Within PBE+D2, monoclinic Ti3ZrSi4 (Pm, No. 6) is found to have a density of states N(E) averaged over approximately EF ± 0.2 eV of 0.300 states/eV per atom.

Within DFT (PBE), tetragonal Sn3C2Ge (I-4m2, No. 119) (-1% uniaxial strain along [110]) (remark: doubtful) is found to have a density of states N(E) averaged over approximately EF ± 0.2 eV of 0.111 states/eV per atom.

cubic AgSe3 (Im-3m, No. 229) was studied in SCAN (remark: doubtful), where its density of states N(E) averaged over approximately EF ± 0.2 eV equals 0.426 states/eV per atom and its Fermi-surface average of vF equals 7.536 10⁵ m/s.

Within DFT (PBEsol), gray antimony (Sb) (+2.25% shear strain between [0001] and [1-100]) (remark: doubtful: the k-mesh, or the interpolation on it, may be too coarse) is found to have a density of states N(E) averaged over approximately EF ± 0.2 eV of 0.093 states/eV per atom.

Within DFT (PBE), orthorhombic Cr2NbSi6 (C222, No. 21) is found to have a density of states N(E) averaged over approximately EF ± 0.2 eV of 0.445 states/eV per atom.

hexagonal CoAg (P-6m2, No. 187) was studied in r2SCAN meta-GGA, where its density of states N(E) averaged over approximately EF ± 0.2 eV equals 0.461 states/eV per atom, its Fermi-surface average of vF equals 5.844 10⁵ m/s, its spin polarization near the Fermi level equals -45.60 % and its maximum local spin moment equals 1.983 Bohr magnetons.

hexagonal MoTaS4 (P-6m2, No. 187) was studied in optB88-vdW, where its density of states N(E) averaged over approximately EF ± 0.2 eV equals 0.392 states/eV per atom.

Within TPSS, rhombohedral InSbTe3 (R3m, No. 160) (remark: doubtful) is found to have a density of states N(E) averaged over approximately EF ± 0.2 eV of 0.150 states/eV per atom.